Q: What does DFT-r2SCAN give for orthorhombic Th3UO8 in Cmmm, No. 65?
A: The calculated density is 10.20 g/cm³, the energy above the convex hull of competing phases is 11 meV/atom and the energy of cohesion is 7.89 eV/atom.

Task: estimate the DFT-PBE result for monoclinic Li2ZrS3 in C2/m, No. 12.
Answer: calculated density 3.06 g/cm³, energy above the convex hull of competing phases 21 meV/atom and energy of cohesion 4.60 eV/atom

Task: estimate the r2SCAN+rVV10 result for triclinic Pb3(PF6)F5 in P1, No. 1.
Answer: calculated density 6.83 g/cm³ and energy of cohesion 4.24 eV/atom

Q: What does DFT-r2SCAN give for cubic MgVCo2 in Fm-3m, No. 225?
A: The calculated density is 6.41 g/cm³, the energy of cohesion is 3.93 eV/atom and the density of states at the Fermi level is 0.353 per eV per atom.